Computed values

Task: estimate the HISS+SOC result for the (110) surface of TlCuZrSe3 in Cmcm (7.4 Å film).
Answer: ionization potential 5.93 eV

Q: What does EAM (force field) give for WPd<sub>8</sub> in I4/mmm?
A: The frequency of the lowest Γ-point optical mode (negative values denote imaginary frequencies) is 99.91 cm-1.

Q: What does DFT-PBEsol give for Ba substituting for Sr in infinite-layer SrCuO2 in P4/mmm (1 in 8)?
A: The substitution energy is 0.63 eV.

Task: estimate the PBEsol+D3(BJ) result for the (010) face of SrZn<sub>2</sub>Sn<sub>2</sub> in P2<sub>1</sub>/m (slab thickness = 9.0 Å).
Answer: mean density of states in a window of roughly ±0.2 eV centred on E<sub>F</sub> 0.327 states/eV per atom